Simulation summary

Formula, Symmetry, Theory, Bulk modulus [GPa]
L10 PtZn, P4/mmm, r2SCAN+rVV10, 207
hexagonal Y2InSe, "P63/mmc, hexagonal", r2SCAN+rVV10, 69
Sr2Cu2ZrSe5, C2/m, r2SCAN+rVV10, 56
Co2Ir3, R-3m, r²SCAN, 299